Calculated properties

GaAs(110), with one OH on each top Ga and one H on each top As, recoil ejection of OH from the surface, kick along the outward normal to the group OH as a whole, which has 1 O-Ga bond to the surface and whose O lies 0.49 Å below the highest atom, 1.35 nm² cell at 0 K
functional: DFT-r2SCAN
remark: not checked against measurements
single-point removal energy of neutral OH with no geometry optimization: 4.22 eV